Calculated properties

magnesium thiogallate (MgGa2S4) in P-3m1, #164 | DD-r²SCANH with spin-orbit coupling | computed VBM–CBM gap 2.91 eV
K3MoReO8 in R3m, #160 | DFT-HSE06 | computed VBM–CBM gap 4.59 eV
Ra3SrTe4 in Pm-3m, #221 | DFT-HSE06 | computed VBM–CBM gap 2.54 eV
lithium orthoborate (Li3BO3) in R3c, #161 | DFT-r2SCAN | computed VBM–CBM gap 5.42 eV
KLa2VS5 in I4/mcm, #140 | DFT-PBE | computed VBM–CBM gap 0.00 eV
MoSBr in F-43m, #216 | DFT-HSE06 | computed VBM–CBM gap 1.84 eV
IrTeCl in P213 | DFT-HSE06 | computed VBM–CBM gap 0.50 eV
Pb2O3 in P21/c | DFT-r2SCAN | computed VBM–CBM gap 1.41 eV
MgAgAs-type LuNiSb | DFT-HSE06 | computed VBM–CBM gap 0.35 eV
CaSnF6 in Fm-3m, #225 | DFT-PBE | computed VBM–CBM gap 5.44 eV
A-type praseodymium(III) oxide | DFT-HSE06 (remark: 4f levels left out) | computed VBM–CBM gap 5.19 eV [observed: band gap = 3.8 eV (hexagonal)]
chromium diboride (CrB2) in Fd-3m, #227 | DFT-PBE | computed VBM–CBM gap 0.00 eV [observed: CrB2 (P6/mmm): band gap = 0 eV (a metal, no gap)]
Ca3GaAs3 in Pnma, #62 | DFT-HSE06 | computed VBM–CBM gap 1.01 eV
La2NiAlO6 in C2/m, #12 | r²SCAN+U | computed VBM–CBM gap 0.60 eV
Cs2ZrSe3 in Cmcm, #63 | DFT-HSE06 | computed VBM–CBM gap 2.14 eV
ErCl3 in Cmcm | DFT-HSE06 (remark: 4f levels left out) | computed VBM–CBM gap 4.99 eV
NaMgPdH6 in F-43m, #216 | DFT-r2SCAN | computed VBM–CBM gap 0.00 eV
CsRb2Bi in Fm-3m, #225 | DFT-HSE06 | computed VBM–CBM gap 0.76 eV
silver perrhenate (AgReO4) in Cmcm, #63 | DFT-r2SCAN | computed VBM–CBM gap 2.61 eV
KHg4 in Cmcm | DFT-r2SCAN | computed VBM–CBM gap 0.00 eV [observed: KHg4 (phase not stated): band gap = 0 eV (a metal, no gap)]
Cs2NaHoS3 in C2/m, #12 | DFT-HSE06 (remark: 4f levels left out) | computed VBM–CBM gap 3.51 eV
dibarium ferrite (Ba2Fe2O5) in C2, #5 | DFT-HSE06 | computed VBM–CBM gap 4.08 eV
In2Se2S in R3m | DD-RSH-CAM with spin-orbit coupling | computed VBM–CBM gap 1.76 eV
CuCdBS3 in Cm, #8 | HSEsol | computed VBM–CBM gap 2.74 eV